Relaxed structures from a DFT study of these cases:
- an O vacancy with added H near the interface of amorphous HfO2 on amorphous InGaZnO4
- an O vacancy near the interface of amorphous HfO2 on amorphous InGaZnO4

They can include metastable forms and reference structures, such as a clean host or a free molecule. Learned potentials proposed many of the starting structures, and made any amorphous part.

A periodic cell (Ga20HHf40In20O159Zn20, charge +3), relaxed in r2SCAN:
260
Lattice="11 0 0 0 11 0 0 0 26.3517" pbc="T T T"
H 2.769 2.789 0.007
Zn 7.092 5.208 0.066
In 1.695 9.468 0.102
O 6.023 8.432 0.183
O 5.295 0.006 0.364
Ga 0.891 4.16 0.683
O 3.418 8.338 0.662
Zn 5.461 1.888 0.938
O 0.328 5.824 0.947
In 8.922 2.548 0.991
O 3.702 5.215 0.983
O 0.027 8.364 1.052
O 7.933 9.74 1.408
O 8.945 6.99 1.553
Zn 7.183 7.77 1.601
In 9.986 10.11 1.644
In 4.833 9.598 1.794
O 6.939 5.32 1.952
O 1.08 10.359 2.035
Zn 7.424 0.485 2.103
O 6.982 2.437 2.126
In 2.14 1.109 2.189
O 4.024 1.999 2.276
O 1.452 3.311 2.259
Zn 3.438 3.817 2.268
Ga 0.313 7.071 2.343
In 3.683 6.696 2.436
O 9.398 1.007 2.612
O 9.393 3.867 2.668
Ga 8.64 5.584 2.742
O 5.48 7.793 2.809
O 1.902 7.688 2.994
Zn 6.132 3.952 3.091
O 3.422 10.392 3.134
O 6.049 10.854 3.281
Ga 1.812 9.495 3.585
O 4.431 4.662 3.66
O 10.427 6.178 3.693
O 10.263 9.376 3.798
In 0.208 4.052 3.854
Zn 4.462 0.885 3.98
Zn 8.455 2.505 4.045
O 1.349 0.873 4.187
O 7.899 6.106 4.467
In 10.34 0.397 4.638
O 3.633 6.731 4.832
In 5.779 7.291 4.821
In 9.276 7.809 4.791
O 6.92 3.379 4.911
Ga 6.902 10.431 4.854
O 7.361 8.702 5.039
O 10.173 2.709 5.126
O 8.245 0.683 5.266
O 3.785 2.153 5.391
O 2.024 9.325 5.404
O 1.436 4.14 5.461
In 3.506 4.56 5.56
O 5.552 0.139 5.886
Ga 7.379 4.909 5.858
In 2.132 0.784 6.133
Zn 5.532 2.226 6.115
Ga 3 7.901 6.088
O 5.775 5.712 6.228
O 0.11 10.845 6.521
O 4.791 8.412 6.586
O 10.024 7.65 6.675
Ga 0.013 3.304 6.782
Zn 0.534 8.9 6.943
Ga 8.114 1.152 7.11
Ga 4.89 10.133 7.293
O 8.408 4.995 7.363
O 1.938 7.48 7.489
O 1.177 2.045 7.604
O 6.694 2.255 7.579
O 3.41 4.589 7.62
O 3.165 10.695 7.627
O 9.461 2.339 7.715
Zn 5.64 6.968 7.734
O 0.084 4.862 7.772
Ga 9.798 6.205 7.765
O 8.671 10.699 8.062
Zn 1.828 5.652 8.187
In 10.597 0.58 8.499
O 7.307 7.341 8.637
O 5.916 10.492 8.717
In 7.972 3.521 8.903
O 0.664 9.635 8.89
Zn 2.17 2.371 9.188
In 7.641 9.284 9.182
Ga 4.341 4.563 9.289
O 4.615 6.485 9.274
Ga 2.475 10.033 9.256
Zn 5.629 1.362 9.381
O 4.097 2.691 9.524
O 10.26 6.847 9.469
O 6.228 4.521 9.967
O 3.752 8.943 9.97
O 7.3 1.962 10.191
O 2.506 5.438 10.158
Ga 10.935 8.499 10.188
O 2.251 0.517 10.253
O 10.203 1.079 10.458
In 6.424 6.665 10.528
O 9.021 4.06 10.644
Ga 3.231 7.185 10.551
O 9.283 9.225 10.639
Ga 9.698 5.768 10.864
O 1.476 2.779 10.957
O 6.539 8.847 11.006
O 1.48 7.978 11.09
O 5.154 0.632 11.213
Ga 4.952 9.822 11.179
In 8.4 0.631 11.329
Zn 0.769 0.65 11.58
In 3.52 1.847 11.566
Zn 6.893 3.387 11.645
O 8.22 6.512 11.646
Ga 1.8 4.429 11.67
O 0.069 5.198 11.923
O 4.631 6.789 11.887
O 3.607 3.919 12.124
In 9.905 3.217 12.423
O 0.324 9.963 12.54
In 8.593 8.493 12.571
O 7.978 2.164 12.848
O 4.243 9.404 12.815
Ga 4.562 5.242 12.855
Ga 1.093 8.331 12.974
O 8.11 10.535 13.034
O 6.266 4.533 13.132
O 10.838 1.568 13.197
O 2.701 0.997 13.287
O 10.421 7.479 13.319
O 2.033 6.681 13.462
Zn 5.514 8.207 13.511
O 1.269 3.929 13.585
Zn 7.787 5.818 13.699
O 7.236 7.652 13.86
Zn 10.306 10.742 13.934
O 9.413 4.603 13.963
Hf 0.242 5.705 14.118
Zn 3.276 10.305 14.173
Hf 1.483 2.124 14.423
Hf 7.469 0.975 14.606
O 4.283 5.505 14.687
O 1.846 8.835 14.752
O 5.694 2.251 15.028
Hf 2.986 7.073 15.272
O 4.678 8.195 15.318
Hf 5.684 4.223 15.37
O 9.027 10.918 15.39
O 0.702 0.308 15.531
O 8.48 2.374 15.708
O 7.335 5.22 15.661
O 6.123 10.829 15.71
O 2.928 2.625 15.805
O 0.153 2.814 15.879
O 1.652 5.59 15.868
O 10.21 6.023 15.896
O 3.394 10.702 16.07
Hf 9.163 4.297 16.166
Hf 4.519 1.269 16.459
Hf 10.056 1.196 16.588
Hf 5.776 9.062 16.749
Hf 1.235 9.68 16.674
O 7.435 8.03 16.916
O 2.348 7.808 17.131
O 10.755 8.237 17.128
O 5.366 4.275 17.32
Hf 1.724 3.356 17.397
Hf 0.573 6.386 17.46
O 10.817 4.306 17.641
O 10.354 10.577 17.841
O 8.254 4.637 17.947
O 5.006 7.386 17.894
O 5.773 1.46 18.024
Hf 6.658 6.098 18.125
Hf 8.966 8.743 18.088
O 3.389 2.292 18.242
O 9.261 1.998 18.299
O 2.167 10.19 18.323
O 0.952 1.876 18.465
O 5.005 9.895 18.517
O 2.044 5.091 18.575
O 7.854 10.374 18.573
Hf 3.45 8.445 18.944
Hf 5.108 3.213 19.122
O 8.009 7.179 19.193
Hf 9.711 3.821 19.29
O 10.511 6.028 19.333
Hf 9.499 0.444 19.603
Hf 2.421 0.829 19.566
Hf 6.174 0.224 19.692
O 5.749 5.273 19.716
O 1.577 7.674 19.664
O 9.908 8.715 19.929
O 6.726 2.477 20.138
O 4.423 1.253 20.33
Hf 1.31 5.678 20.399
O 8.5 4.808 20.543
O 0.324 0.137 20.564
O 4.162 7.567 20.626
O 2.832 9.894 20.596
O 9.499 2.221 20.789
O 4.026 3.825 20.777
O 0.327 3.951 20.753
Hf 9.201 6.728 20.848
O 7.972 0.102 20.938
Hf 0.687 9.061 20.982
O 2.097 1.917 21.303
O 5.829 9.841 21.366
Hf 4.561 5.717 21.525
Hf 7.42 3.507 21.685
O 0.103 6.883 21.783
Hf 0.217 2.158 21.855
O 7.795 7.754 21.944
O 2.49 5.865 22.024
Hf 3.932 2.279 22.229
Hf 3.993 9.224 22.158
Hf 7.625 9.726 22.343
O 6.351 5.162 22.382
O 10.042 9.317 22.406
O 1.965 8.603 22.591
O 4.026 0.196 22.77
O 5.975 2.424 22.808
O 8.844 5.559 22.861
O 4.883 7.322 23.079
O 8.486 2.851 23.293
O 3.991 4.186 23.288
O 0.323 0.667 23.413
Hf 7.134 6.653 23.531
Hf 1.435 6.878 23.486
O 0.181 3.208 23.625
O 8.416 10.815 23.933
O 2.849 1.868 24.078
O 6.733 8.668 24.114
Hf 10.281 10.05 24.201
Hf 9.568 4.382 24.265
O 6.075 0.291 24.424
Hf 7.036 2.067 24.544
O 3.696 9.415 24.531
O 0 5.841 24.64
Hf 4.088 0.367 24.805
O 3 6.411 24.835
O 0.576 8.382 24.868
Hf 0.995 1.707 24.982
Hf 4.067 4.596 25.146
O 5.692 5.876 25.184
O 8.389 6.216 25.237
Hf 4.588 7.746 25.171
O 9.081 8.916 25.526
O 5.308 2.859 25.586
O 8.103 3.663 25.68
Hf 7.25 10.01 25.674
O 0.012 0.042 25.948
O 2.271 3.497 25.909
Hf 10.069 7.185 25.963
O 7.882 1.019 26.247
O 10.713 2.976 26.24
O 2.501 0.643 26.302

A periodic cell (Ga20HHf40In20O159Zn20, charge +3), relaxed in r2SCAN:
260
Lattice="11 0 0 0 11 0 0 0 26.3517" pbc="T T T"
Zn 6.98 5.133 0.052
In 1.713 9.431 0.077
O 6.02 8.344 0.225
O 5.291 10.905 0.359
O 3.408 8.251 0.607
Ga 0.895 4.152 0.653
O 3.679 5.207 0.909
O 0.371 5.844 0.896
Zn 5.479 1.778 0.965
In 8.883 2.507 1.016
O 0.019 8.36 1.033
O 7.946 9.655 1.442
O 8.971 6.957 1.588
Zn 7.182 7.697 1.648
In 10.003 10.138 1.563
In 4.79 9.517 1.801
O 6.928 5.292 1.953
O 1.094 10.344 1.996
Zn 7.427 0.41 2.118
Zn 3.421 3.741 2.101
In 2.13 1.092 2.16
O 6.963 2.388 2.171
O 1.413 3.266 2.241
O 4.017 1.937 2.271
Ga 0.31 7.057 2.321
In 3.683 6.585 2.5
O 9.389 0.967 2.618
O 9.375 3.826 2.676
Ga 8.638 5.539 2.742
O 5.461 7.734 2.828
O 1.913 7.659 2.968
Zn 6.094 3.926 3.088
O 3.403 10.338 3.134
O 6.032 10.794 3.274
O 4.345 4.609 3.578
Ga 1.761 9.466 3.581
O 10.459 6.131 3.679
In 0.207 4.01 3.841
O 10.357 9.341 3.791
Zn 4.443 0.831 3.975
Zn 8.43 2.48 4.052
O 1.356 0.83 4.172
O 7.924 6.084 4.462
In 10.341 0.374 4.623
O 3.636 6.671 4.849
In 5.797 7.285 4.837
In 9.317 7.784 4.761
Ga 6.902 10.404 4.845
O 6.897 3.373 4.91
O 7.396 8.683 5.021
O 10.165 2.676 5.12
O 8.243 0.658 5.262
O 3.791 2.132 5.389
O 2.024 9.284 5.402
O 1.424 4.089 5.463
In 3.491 4.497 5.532
O 5.548 0.117 5.869
Ga 7.397 4.895 5.853
In 2.131 0.754 6.122
Zn 5.54 2.199 6.114
Ga 3.003 7.864 6.084
O 5.797 5.702 6.222
O 0.111 10.832 6.512
O 4.799 8.39 6.573
O 10.046 7.627 6.656
Ga 0.027 3.278 6.771
Zn 0.548 8.886 6.929
Ga 8.132 1.127 7.106
Ga 4.896 10.111 7.282
O 8.428 4.978 7.357
O 1.955 7.46 7.5
O 1.19 2.017 7.606
O 6.711 2.228 7.577
O 3.433 4.562 7.603
O 3.175 10.677 7.618
O 9.475 2.32 7.711
Ga 9.827 6.183 7.747
Zn 5.657 6.952 7.729
O 0.103 4.834 7.772
O 8.695 10.684 8.069
Zn 1.85 5.624 8.173
In 10.614 0.569 8.499
O 7.32 7.336 8.634
O 5.943 10.474 8.69
In 7.998 3.503 8.899
O 0.682 9.628 8.88
Zn 2.215 2.342 9.169
In 7.663 9.275 9.186
Ga 2.493 10.013 9.249
Ga 4.377 4.538 9.269
O 4.636 6.458 9.265
Zn 5.669 1.339 9.363
O 4.135 2.667 9.502
O 10.282 6.838 9.452
O 3.783 8.925 9.947
O 6.261 4.508 9.955
O 2.513 5.436 10.142
O 7.328 1.95 10.203
Ga 10.958 8.482 10.171
O 2.294 0.495 10.257
O 10.221 1.08 10.462
In 6.45 6.658 10.52
Ga 3.248 7.176 10.527
O 9.052 4.052 10.633
O 9.318 9.222 10.647
Ga 9.728 5.758 10.848
O 1.521 2.754 10.946
O 6.566 8.85 11.009
O 1.505 7.986 11.083
O 5.197 0.611 11.194
Ga 4.965 9.806 11.177
In 8.424 0.618 11.347
Zn 0.799 0.671 11.56
In 3.571 1.825 11.555
Zn 6.919 3.377 11.644
Ga 1.837 4.411 11.639
O 8.255 6.513 11.629
O 0.1 5.186 11.912
O 4.649 6.791 11.868
O 3.668 3.913 12.057
In 9.935 3.217 12.415
In 8.638 8.504 12.584
O 0.399 10.008 12.565
Ga 4.576 5.243 12.832
O 4.242 9.396 12.806
O 8.041 2.178 12.855
Ga 1.135 8.367 12.975
O 6.284 4.539 13.117
O 8.216 10.552 13.086
O 10.945 1.616 13.204
O 2.836 1.017 13.337
O 10.465 7.496 13.3
O 2.052 6.738 13.491
Zn 5.527 8.19 13.478
O 1.386 3.982 13.557
Zn 7.812 5.821 13.642
O 7.253 7.648 13.822
O 9.444 4.623 13.948
Zn 10.43 10.798 13.977
Hf 0.278 5.71 14.094
Zn 3.33 10.308 14.217
Hf 1.594 2.18 14.406
Hf 7.618 1.013 14.656
O 4.271 5.522 14.654
O 1.87 8.889 14.799
O 5.824 2.307 15.054
Hf 5.687 4.271 15.35
Hf 2.987 7.096 15.295
O 4.683 8.19 15.275
O 9.199 0.009 15.447
O 0.845 0.358 15.587
O 7.328 5.286 15.629
O 8.623 2.44 15.752
O 3.051 2.681 15.804
O 0.311 2.884 15.849
O 6.3 10.908 15.75
O 1.673 5.578 15.887
O 10.235 6.069 15.859
O 3.728 10.661 16.11
Hf 9.132 4.39 16.165
Hf 4.632 1.361 16.476
Hf 10.22 1.318 16.678
Hf 5.644 9.204 16.706
Hf 1.155 9.672 16.712
O 7.35 8.222 16.86
O 2.282 7.829 17.147
O 10.684 8.266 17.115
O 5.382 4.328 17.309
Hf 1.78 3.429 17.363
Hf 0.543 6.416 17.44
O 10.784 4.309 17.636
O 8.218 4.728 17.944
O 4.921 7.45 17.861
O 10.353 10.622 17.879
Hf 8.89 8.875 18.007
O 5.808 1.509 18.085
Hf 6.544 6.172 18.094
O 0.983 1.858 18.309
O 3.411 2.37 18.279
O 2.18 10.234 18.292
O 9.275 2.041 18.357
O 2.018 5.159 18.573
O 5.002 9.916 18.602
O 7.837 10.491 18.614
Hf 3.401 8.486 18.971
O 7.925 7.31 19.11
Hf 5.153 3.291 19.163
Hf 9.646 3.89 19.297
O 10.483 6.083 19.282
Hf 2.422 0.891 19.545
Hf 6.138 0.224 19.743
Hf 9.427 0.498 19.66
O 5.668 5.384 19.675
O 1.519 7.74 19.688
O 9.849 8.801 19.901
O 6.761 2.643 20.203
O 4.447 1.294 20.358
Hf 1.251 5.713 20.379
O 0.297 0.236 20.553
O 8.494 4.937 20.566
O 2.785 9.964 20.603
O 0.317 3.96 20.695
Hf 9.132 6.887 20.685
O 4.087 7.612 20.655
O 9.453 2.293 20.85
O 4.002 3.861 20.768
O 7.916 0.096 21.018
Hf 0.65 9.175 20.966
O 2.107 1.961 21.302
O 5.786 9.811 21.442
Hf 4.491 5.738 21.554
Hf 7.545 3.558 21.811
O 10.969 6.88 21.769
Hf 0.221 2.192 21.88
O 2.386 5.894 22.039
O 7.866 7.713 22.07
Hf 3.968 2.317 22.223
Hf 3.921 9.226 22.202
O 6.287 5.172 22.306
O 10.08 9.409 22.412
Hf 7.551 9.707 22.43
O 1.883 8.634 22.56
O 3.947 0.224 22.779
O 6.04 2.441 22.86
O 8.627 5.208 23.02
O 4.761 7.273 23.113
O 3.981 4.252 23.243
O 8.619 2.654 23.366
Hf 1.239 6.916 23.386
O 0.434 0.709 23.463
O 0.252 3.242 23.628
Hf 7.099 6.519 23.578
O 8.403 10.845 23.971
O 3.014 2.024 24.146
O 6.676 8.558 24.176
Hf 10.305 10.129 24.225
O 6.086 0.144 24.377
Hf 9.591 4.225 24.403
Hf 7.136 1.888 24.52
O 3.746 9.368 24.49
O 10.878 5.88 24.595
Hf 4.115 0.36 24.799
O 2.826 6.375 24.918
O 0.557 8.412 24.855
Hf 1.097 1.791 25.053
Hf 3.972 4.202 25.156
O 5.588 5.743 25.153
Hf 4.629 7.681 25.182
O 8.317 6.212 25.322
O 9.08 8.931 25.511
O 5.3 2.651 25.576
O 8.007 3.567 25.7
Hf 7.222 9.917 25.723
H 2.412 6.36 25.798
O 2.154 3.519 25.878
O 10.929 0.136 25.994
Hf 10.006 7.181 25.973
O 2.49 0.49 26.202
O 10.612 3.028 26.208
O 7.837 0.924 26.326

A periodic cell (Ga20HHf40In20O159Zn20, charge +1), relaxed in r2SCAN:
260
Lattice="11 0 0 0 11 0 0 0 26.3517" pbc="T T T"
O 7.817 1.041 0.044
O 6.014 8.364 0.113
In 1.688 9.295 0.191
O 5.17 0.037 0.424
O 4.272 5.707 0.717
O 3.387 8.248 0.674
In 9.45 2.258 0.831
Ga 1.165 4.42 0.836
O 9.945 5.778 0.773
Zn 5.28 1.989 0.983
H 5.179 5.542 1.025
O 0.127 7.984 1.023
O 7.609 9.774 1.506
O 7.035 5.442 1.721
Zn 6.972 7.621 1.656
In 4.791 9.538 1.787
In 9.68 9.558 1.847
O 0.736 10.273 1.818
In 1.904 0.985 1.939
Zn 7.286 0.583 2.07
Ga 0.595 6.514 2.077
O 3.763 1.959 2.249
O 1.139 2.99 2.168
O 6.677 2.417 2.329
Ga 8.875 5.563 2.287
O 8.705 7.539 2.444
O 9.284 0.862 2.608
O 9.242 3.669 2.597
In 3.556 6.635 2.567
O 5.35 7.761 2.839
O 3.149 10.282 2.888
Zn 6.158 4.139 2.996
O 1.788 7.621 3.059
Zn 3.001 3.397 3.22
O 5.865 10.789 3.382
O 4.415 4.781 3.49
O 10.448 5.93 3.519
Ga 1.488 9.464 3.54
Zn 4.22 0.736 3.778
Zn 8.179 2.46 3.826
In 0.088 3.912 3.799
O 10.429 9.323 3.911
O 1.235 0.676 4.081
O 7.717 6 4.54
In 9.23 7.608 4.529
In 10.214 0.42 4.569
O 1.966 4.168 4.65
In 5.896 7.281 4.81
Ga 6.884 10.402 4.836
O 3.719 6.879 4.871
O 6.748 3.319 4.973
O 7.407 8.703 5.052
O 8.184 0.73 5.206
O 10.19 2.684 5.189
O 3.716 1.75 5.338
O 2.011 9.38 5.387
In 3.665 4.886 5.607
Ga 7.277 4.825 5.887
Zn 5.414 2.176 6.034
In 2.003 0.614 6.068
Ga 3.021 8.032 6.105
O 5.96 0.123 6.281
O 5.658 5.662 6.301
O 9.973 7.511 6.482
O 10.964 10.758 6.479
O 4.795 8.474 6.665
Zn 0.422 8.806 6.78
Ga 10.647 3.073 6.941
Ga 7.749 1.013 7.074
O 8.34 4.905 7.39
O 1.885 7.421 7.39
Ga 4.892 10.155 7.437
O 0.083 4.777 7.456
O 1.012 1.935 7.591
O 3.308 4.508 7.6
Ga 9.769 6.105 7.605
O 3.132 10.674 7.648
O 6.471 2.287 7.657
O 9.202 2.185 7.758
Zn 5.56 6.981 7.756
O 8.455 10.609 8.037
Zn 1.751 5.613 8.121
In 10.402 0.399 8.429
O 7.21 7.282 8.688
O 0.599 9.528 8.813
In 7.803 3.477 8.923
O 5.751 10.429 9.005
Zn 2.027 2.279 9.158
Ga 2.383 9.992 9.235
Ga 4.213 4.533 9.293
O 4.52 6.446 9.271
O 10.262 6.689 9.338
In 7.562 9.212 9.251
Zn 5.501 1.392 9.432
O 3.942 2.67 9.544
O 6.104 4.48 10.018
O 3.65 8.906 9.988
O 2.406 5.398 10.116
Ga 10.898 8.352 10.078
O 2.154 0.467 10.255
O 7.178 1.956 10.256
O 10.101 0.931 10.395
Ga 3.156 7.146 10.549
O 9.017 3.978 10.588
In 6.338 6.606 10.566
O 9.272 9.054 10.597
Ga 9.635 5.7 10.786
O 1.358 2.752 10.945
O 1.397 7.911 11.072
O 6.484 8.788 11.077
Ga 4.909 9.838 11.112
O 5.06 0.662 11.297
In 8.319 0.654 11.352
Zn 0.656 0.613 11.553
In 3.393 1.834 11.569
Ga 1.709 4.406 11.647
O 8.188 6.446 11.623
Zn 6.762 3.342 11.697
O 0.003 5.212 11.909
O 4.547 6.75 11.884
O 3.507 3.918 12.13
In 9.857 3.234 12.449
In 8.584 8.452 12.551
O 0.281 9.95 12.556
O 4.215 9.406 12.784
O 7.924 2.168 12.876
Ga 4.468 5.227 12.888
Ga 1.056 8.327 12.964
O 8.08 10.507 13.02
O 6.195 4.534 13.144
O 10.775 1.557 13.185
O 2.635 1.005 13.314
O 2.012 6.689 13.447
O 10.39 7.482 13.358
Zn 5.511 8.249 13.488
O 1.181 3.913 13.588
Zn 7.763 5.798 13.716
O 7.215 7.63 13.841
Zn 10.267 10.722 13.943
O 9.386 4.604 13.986
Hf 0.224 5.721 14.128
Zn 3.271 10.317 14.153
Hf 1.428 2.115 14.46
Hf 7.422 0.969 14.62
O 4.259 5.512 14.716
O 1.842 8.85 14.741
O 5.655 2.255 15.058
Hf 2.987 7.128 15.267
O 4.707 8.212 15.322
Hf 5.677 4.234 15.389
O 8.969 10.884 15.387
O 0.665 0.315 15.514
O 8.429 2.359 15.717
O 7.347 5.208 15.679
O 6.093 10.826 15.716
O 2.879 2.615 15.834
O 1.649 5.646 15.836
O 0.09 2.797 15.927
O 10.201 6.013 15.914
O 3.346 10.732 16.054
Hf 9.19 4.267 16.196
Hf 4.522 1.26 16.511
Hf 10 1.157 16.575
Hf 1.296 9.731 16.704
Hf 5.843 9.035 16.767
O 7.512 8.021 16.937
O 2.396 7.849 17.137
O 10.8 8.254 17.137
O 5.384 4.279 17.325
Hf 0.598 6.407 17.449
Hf 1.766 3.354 17.467
O 10.881 4.335 17.66
O 10.474 10.601 17.822
O 5.084 7.403 17.904
O 5.856 1.468 18.028
O 8.308 4.613 17.966
Hf 6.755 6.112 18.132
Hf 9.037 8.744 18.143
O 3.468 2.268 18.248
O 9.324 1.975 18.309
O 2.242 10.255 18.343
O 5.09 9.918 18.508
O 7.947 10.389 18.548
O 1.022 1.98 18.646
O 2.105 5.138 18.564
Hf 3.536 8.492 18.988
Hf 5.225 3.215 19.128
O 8.117 7.179 19.215
Hf 9.822 3.771 19.308
O 10.583 6.122 19.334
Hf 9.664 0.411 19.645
Hf 6.305 0.242 19.723
Hf 2.541 0.839 19.655
O 5.833 5.296 19.688
O 1.657 7.762 19.688
O 9.975 8.944 19.98
O 6.836 2.516 20.169
O 4.548 1.259 20.359
Hf 1.374 5.754 20.379
O 8.626 4.775 20.542
O 0.509 0.169 20.618
O 4.258 7.588 20.646
O 2.982 9.913 20.604
O 4.127 3.823 20.736
O 9.693 2.191 20.777
O 0.41 4.03 20.759
O 8.088 0.169 20.91
Hf 9.254 6.675 20.926
Hf 0.797 9.115 21.029
O 2.254 1.99 21.366
O 5.968 9.909 21.423
Hf 4.651 5.698 21.523
Hf 7.538 3.544 21.748
O 0.153 7.027 21.769
Hf 0.377 2.22 21.889
O 7.901 7.814 21.886
O 2.539 5.928 21.999
Hf 4.17 9.215 22.222
Hf 4.119 2.296 22.26
O 6.466 5.193 22.286
Hf 7.881 9.79 22.389
O 2.082 8.667 22.594
O 10.04 9.585 22.573
O 3.993 0.208 22.818
O 6.146 2.42 22.858
O 8.913 5.598 22.891
O 4.126 4.257 23.142
O 5.049 7.352 23.106
O 8.7 2.899 23.28
O 0.626 0.841 23.486
Hf 7.148 6.738 23.517
Hf 1.529 6.958 23.459
O 0.394 3.398 23.571
O 8.47 0.135 23.99
O 7.157 8.787 24.089
O 3.275 2.137 24.264
Hf 9.746 4.409 24.353
Hf 10.377 10.464 24.359
O 6.075 0.315 24.527
O 3.931 9.261 24.498
Hf 7.28 1.981 24.566
O 0.028 6.078 24.561
Hf 4.088 0.255 24.845
O 2.932 6.292 24.783
O 0.579 8.69 24.836
O 5.749 5.772 25.003
Hf 1.212 2.112 25.069
Hf 4.084 4.27 25.07
O 8.298 6.425 25.216
Hf 4.503 7.466 25.321
O 5.595 3.004 25.691
O 8.324 3.563 25.658
Hf 10.017 7.325 25.786
Hf 7.206 10.035 25.766
O 10.719 0.927 25.913
O 9.242 9.307 25.864
O 2.345 0.401 26.107
O 10.898 3.487 26.09
O 2.422 3.631 26.071
Zn 7.131 4.989 26.184
